Simulation summary

(11-20)-oriented AuAg surface in P-6m2, #187, d_slab = 5.7 Å
functional: r2SCAN
average DOS within approximately ±0.2 eV of the Fermi level: 0.345 states/eV per atom

Mg2LaPt in Cmcm, #63
functional: rev-vdW-DF2
average DOS within approximately ±0.2 eV of the Fermi level: 0.548 states/eV per atom

PdAg2 in Pnma, (001) surface, 13.6 Å film
functional: HSE06
calculated VBM–CBM gap: 0.00 eV

(001)-oriented scheelite YNbO4 surface, d_slab = 8.2 Å
functional: HSE12
remark: doubtful: it includes the strain energy of another functional's geometry
surface energy γ: 0.88 J/m^2

La8P4SeS2 in C2/m, #12
functional: HSE06
average DOS within approximately ±0.4 eV of the Fermi level: 0.424 states/eV per atom
enthalpy of mixing ΔH_mix from the C2/m end members La8P4S3 and La8P4Se3: -0.684 meV/atom

Rh2InP in Pmmn
functional: PBEsol
lowest zone-center optical phonon frequency (negative if imaginary): 84.52 cm^-1

WCrB in Pnma, #62, neutral Cr_{W} center, 24-site supercell, all Δμ = 0 relative to the elemental phases
functional: HSE06
remark: doubtful: it includes the strain energy of another functional's geometry
formation energy E_f: 1.60 eV

NbMoPt14 in P4/mmm, #123, neutral V_{Pt} center (site 1 of 5), 32-site supercell, all Δμ = 0 relative to the elemental phases
functional: HSE06
remark: doubtful: it includes the strain energy of another functional's geometry
formation energy E_f: 1.34 eV